Simulation summary

crystal, symmetry, method, volume [Å³/atom]
tetragonal Si₃S₄, I4̄, r²SCAN+rVV10, 22
Ni3Cu3Te, P63/mmc, r²SCAN, 13
Li5Cu3Mn4O12, C2/m, r²SCAN+U, 9
W2RuC, P63/mmc, r²SCAN, 13